## hydroxylated (101) surface of α-cristobalite SiO2, 4.9 OH nm⁻², all single silanols, reaction O-InMe2* + H2O + H2O → O-InMe(OH)* + CH4 + H2O (co-reactant's ligand exchange; following O-H* + InMe3 → O-InMe2* + CH4; the grafted In is bonded to one O and one OH of the surface), 1.63 nm² cell
r2SCAN+rVV10 results
remark: this method missed its lab check on barriers
E_a (relative to the adsorbed state): 1.19 eV
ΔE_TS with reactants at infinite separation as reference: -0.22 eV
reverse reaction barrier relative to the adsorbed product state: 1.83 eV
max(E_j − E_i) over all states i and later states j of the reaction path, including the desorbed state: 1.26 eV